First-principles data

* reaction AlH2(Me-amd)* → AlH(Me-amd)* + H* on Al/Ru-terminated RuAl(110), Me-amd: N,N'-dimethylacetamidinate: optB88-vdW//rev-vdW-DF2 (remark: this method puts whole depositions too far uphill) reaction energy (each species adsorbed separately) 0.09 eV
* Ge(111), with one H on each top Ge atom, etch step (*Ge)SiHF2 → *GeH + SiF2(g) (SiF2 leaving), 1.25 nm² cell: HSE06-D3(BJ)//r2SCAN+rVV10 (remark: r2SCAN+rVV10 missed its lab check on desorption) reaction energy (to the separated products) 1.99 eV
* non-crystalline SiCN hydrogenated to 21 at.% H (cell formula Si46N32C26H28), reaction Si-H + HCl → Si-Cl + H2 of one molecule with one Si-H bond, at one Si–H bond of length 1.49 Å chosen for a low saddle-point energy, with nearest neighbours 1 H and 3 C for the attacked atom and 1 Si for the leaving atom: r2SCAN on r2SCAN+rVV10 geometries (remark: the same calculation in r2SCAN+rVV10 missed its lab check on reaction energies; the glass is a bond-switching model; this glass's gap and easiest reactions may be those of defects) reaction energy (from the free gas and the empty glass, with the by-product removed to the gas, negative if favourable) -0.81 eV
* H loss from C2H5* to give C2H4* and H* on the Si-terminated (210) facet of HfSi (axis convention b < c < a): r2SCAN+rVV10//rev-vdW-DF2 (remark: not checked against measurements) reaction energy (each species adsorbed separately) 0.21 eV
* elementary step CH2C(O)O* + * → CHC(O)O* + H* on Pt(111): optB88-vdW//rev-vdW-DF2 (remark: not checked against measurements) reaction energy (each species adsorbed separately) 0.04 eV
* reaction Hf(NH2)CpCl2* → Hf(HCl)Cp(NH)Cl* on Hf/N-terminated HfN(100): r2SCAN+rVV10//rev-vdW-DF2 (remark: this method puts whole depositions too far uphill) reaction energy (each species adsorbed separately) 2.60 eV
* PF(a) → F(a) + P(a) dissociation step on the Al-terminated NiAl(100) facet: rev-vdW-DF2 (remark: not checked against measurements) reaction energy (each species adsorbed separately) -1.87 eV
* otherwise adsorbate-free InP(110) surface, reaction H* + H* → H2(g) (recombinative desorption) at two bonded surface atoms (In-H and P-H), 1.47 nm² simulation cell: rev-vdW-DF2//r2SCAN+rVV10 (remark: not checked against measurements) reaction energy (to the separated products) 0.16 eV, reaction energy (to the adsorbed products, before desorption) 0.09 eV, desorption energy of the gaseous product 0.07 eV
* the reaction CCHCHCC* → CHCHC* + C2* on Al/Cu-terminated η2-CuAl(001) (axes b < c < a): RPBE//rev-vdW-DF2 (remark: not checked against measurements) reaction energy (each species adsorbed separately) 1.42 eV
* vitreous ZnSnO3, reaction Sn-O + NH3 → Sn-NH2 + H-O of one molecule with one Sn-O bond, arithmetic mean across 3 typical bonds: PBE0-D3(BJ) on r2SCAN+rVV10 geometries (remark: the same calculation in r2SCAN+rVV10 missed its lab check on reaction energies; a learned potential made the glass; the search is unsure in glasses with a metal; at some sites the attacked bond doesn't fully break; at some sites the energy may include a settling of the glass; at some sites it includes a lasting rearrangement of the glass) reaction energy (from the free gas and the empty glass, negative if favourable) 1.53 eV
* x = 1.75 composition of a-SiOₓ modeled by Si40O70, reaction Si-Si + HBr → Si-Br + H-Si of one molecule with one Si-Si bond, selected typical bond: 2.35 Å, target Si coordination: 3 O and 1 Si, leaving Si coordination: 3 O and 1 Si, angles to the bond at the leaving atom: 106°, 109°, 117°: r2SCAN+rVV10 (remark: this method missed its lab check on reaction energies; the glass is a bond-switching model; other bonds change too) reaction energy (from the free gas and the empty glass, negative if favourable) 0.91 eV
* elementary step CH3CHC* + * → CH2CHC* + H* on Rh(100): optB88-vdW//rev-vdW-DF2 (remark: not checked against measurements) reaction energy (each species adsorbed separately) 0.00 eV